Computed values

PBEsol predicts that monoclinic Cr2MnS4 (C2/m) (uniaxial ε_[010] = +2.4%, ε_⊥ = 0) has an average distance from each atom to its closest neighbor of 2.360 Å, a shortest Mn–neighbor distance in the first coordination shell of 2.431 Å and a distance from manganese to the furthest atom in its first coordination sphere of 2.482 Å.

PBEsol gives monoclinic PdCuAu (P2/m) ([100]–[010] shear strain: +1.2%) an average distance from each atom to its closest neighbor of 2.588 Å, a shortest Au–neighbor distance in the first coordination shell of 2.675 Å and a distance from gold to the furthest atom in its first coordination sphere of 2.899 Å.

PBE+D3(BJ) gives trigonal SnTaSe4 (P-3m1) (lattice parameters set to VSnSe4 values) an average distance from each atom to its closest neighbor of 2.648 Å and a mean distance between the tantalum site and the 6 closest atoms of 2.625 Å.

rev-vdW-DF2 gives trigonal ReSSe (P-3m1) (lattice parameters set to NbSSe values) an average distance from each atom to its closest neighbor of 2.450 Å and a mean distance between the rhenium site and the 6 closest atoms of 2.473 Å.

LDA gives tetragonal SnS2 (I-42d) ((100) biaxial strain, ε_∥ = -4.5%, ε_⊥ = 0) an average distance from each atom to its closest neighbor of 2.380 Å, a shortest S–neighbor distance in the first coordination shell of 2.380 Å and a distance from sulfur to the furthest atom in its first coordination sphere of 2.380 Å.

PBEsol gives trigonal Al3PAsSb (P3m1) (lattice parameters set to Ga3PAsSb values) an average distance from each atom to its closest neighbor of 2.442 Å and a mean distance between the aluminum site and the 4 closest atoms of 2.491 Å.

PBE gives tetragonal Ag2TmB2C (I4/mmm) (lattice parameters set to TmNi2B2C values) an average distance from each atom to its closest neighbor of 1.818 Å and a mean distance between the silver site and the 4 closest atoms of 2.151 Å.

r2SCAN+D3(BJ) predicts that orthorhombic BiSeBr (Pnma) (lattice parameters set to BiSBr values) has an average distance from each atom to its closest neighbor of 2.834 Å and a mean distance between the selenium site and the 3 closest atoms of 2.781 Å.

PBE predicts that GeSi3O8 (P2/m) (on the lattice of SnSi3O8) has an average distance from each atom to its closest neighbor of 1.844 Å and a mean distance between the germanium site and the 6 closest atoms of 1.936 Å.

PBEsol predicts that a sheet of Zr2As2ClBr has an average distance from each atom to its closest neighbor of 2.653 Å, a thickness t measured between outermost atomic centres of 9.456 Å, an a of 3.726 Å and a mean distance between the arsenic site and the 4 closest atoms of 2.873 Å.

PBE predicts that Ga3Al3N5As (Cm) (+2% biaxial strain in the (001) plane, other dimensions held) has an average distance from each atom to its closest neighbor of 2.010 Å, a shortest Ga–neighbor distance in the first coordination shell of 1.991 Å and a distance from gallium to the furthest atom in its first coordination sphere of 2.094 Å.

PBE predicts that cubic PbIn (Pm-3m) (lattice parameters set to LiPb values) has an average distance from each atom to its closest neighbor of 3.087 Å and a mean distance between the indium site and the 8 closest atoms of 3.087 Å.